Calculated properties

AlCo3 (space group Pm-3m), +3% biaxial strain in the (001) plane, other dimensions held by PBEsol => mean distance to the nearest neighbour 2.531 Å, shortest distance from Co to its first shell of neighbours 2.531 Å, longest distance from Co to its first shell of neighbours 2.569 Å
Hf₃PAs (space group Cmcm) by SevenNet-l3i5 (machine-learned potential) (remark: doubtful: it relaxed to a cell whose proportions differ from the given one's by over 8%) => formation energy -0.93 eV per atom